First-principles data

* Ca2O4Ti(001) slab [Pbca, no. 61]: DFT-r2SCAN surface energy σ 0.96 J m⁻²
* Br2Ca2ClFILi(001) slab [P-1, no. 2]: r2SCAN+rVV10 surface energy σ 0.07 J m⁻²
* MoB-type tungsten monoboride(001) slab: DFT-PBEsol surface energy σ 3.04 J m⁻²
* BaLiP(10-11) slab [P63/mmc, no. 194]: DFT-r2SCAN (remark: may be polar) surface energy σ 0.86 J m⁻²
* C2Pt2Ti3(0001) slab [R-3m, no. 166]: DFT-r2SCAN surface energy σ 1.03 J m⁻²
* In2N4SnZn(110) slab [I-42m, no. 121]: r2SCAN+rVV10 surface energy σ 1.80 J m⁻²
* Ag8O27Ru8(111) slab [Pm, no. 6]: DFT-r2SCAN surface energy σ 0.74 J m⁻²
* LaZrN2 [R-3m], (10-17) surface: DFT-r2SCAN surface energy σ 1.33 J m⁻²
* FeMnSi2(010) slab [P21, no. 4]: DFT-r2SCAN surface energy σ 1.88 J m⁻²
* BCu2KS3(010) slab [Pnma, no. 62]: r2SCAN+rVV10 surface energy σ 0.37 J m⁻²
* InIrP6(110) slab [Pn-3, no. 201]: DFT-r2SCAN surface energy σ 0.81 J m⁻²
* Sb(N3)3 (antimony triazide) [P-1, no. 2], (121) slab: r2SCAN+rVV10 surface energy σ 0.19 J m⁻²
* Th5Si4 [P6/mmm], (21-31) surface: DFT-r2SCAN surface energy σ 1.33 J m⁻²
* In4K(110) slab [I4/mmm, no. 139]: DFT-r2SCAN surface energy σ 0.53 J m⁻²
* Ge23N32Ti(001) slab [C2/m, no. 12]: DFT-r2SCAN surface energy σ 1.83 J m⁻²
* Ba3Bi4Br8I4Sr9(20-1) slab [C2, no. 5]: DFT-r2SCAN surface energy σ 0.24 J m⁻²
* AcRhSi3(011) slab [Cmcm, no. 63]: DFT-r2SCAN surface energy σ 1.11 J m⁻²
* Mg5SSe3Te(10-3) slab [P21, no. 4]: DFT-r2SCAN surface energy σ 0.48 J m⁻²
* α-aluminum fluoride(01-12) slab [R-3c, no. 167]: DFT-r2SCAN (remark: may be polar) surface energy σ 2.73 J m⁻²
* GaLiS3SiTe(100) slab [P1, no. 1]: DFT-r2SCAN (remark: may be polar) surface energy σ 0.48 J m⁻²
* Bi2O4Pd(102) slab [P4/ncc, no. 130]: DFT-r2SCAN surface energy σ 0.64 J m⁻²
* Ni8P(001) slab [Cmmm, no. 65]: DFT (LDA) surface energy σ 2.54 J m⁻²
* AlGdNi4(100) slab [Cmmm, no. 65]: DFT-r2SCAN surface energy σ 1.96 J m⁻²
* Ba4SiN4 [P-43n], (100) surface: r2SCAN+rVV10 (remark: may be polar) surface energy σ 0.69 J m⁻²